formula, symmetry, system, theory, result
L12 AuPd₃, -, -, EAM (force field), lowest zone-centre optic mode frequency (negative when imaginary) 111.1 cm⁻¹
Li₃TaSe₂Te₂, Cmm2, "+1.5% uniaxial strain along [010], other dimensions held", DFT (PBEsol), lowest zone-centre optic mode frequency (negative when imaginary) 34.87 cm⁻¹; average ε∞ 3.959; orientationally averaged refractive index in the long-wavelength limit 1.990
Al2Se5, I4/m, +0.5% biaxial strain in the (001) plane, r²SCAN+D3(BJ)-ATM, lowest zone-centre optic mode frequency (negative when imaginary) 98.63 cm⁻¹; average ε∞ 8.411; orientationally averaged refractive index in the long-wavelength limit 2.900; extraordinary minus ordinary refractive index -0.740
PbCd₂S₃, Imm2, -, DFT (PBEsol), lowest zone-centre optic mode frequency (negative when imaginary) 26.45 cm⁻¹; average ε∞ 6.580; orientationally averaged refractive index in the long-wavelength limit 2.565
CaBi₂S₄, Cmcm, -, DFT (PBEsol), lowest zone-centre optic mode frequency (negative when imaginary) -63.23 cm⁻¹
Cd₂HgSe₃, Cc, -0.75% biaxial strain in the (001) plane, MACE-MPA-0 (machine-learned potential), lowest zone-centre optic mode frequency (negative when imaginary) 25.10 cm⁻¹
MgPb₂S₂Se, Immm, -, DFT (PBEsol), lowest zone-centre optic mode frequency (negative when imaginary) 55.61 cm⁻¹
ZnB2GeO6, R-3, -, AM05, lowest zone-centre optic mode frequency (negative when imaginary) 175.4 cm⁻¹